Simulation summary

r2SCAN predicts that Ta3Co16 [P63/m] has a bulk modulus of 204 GPa.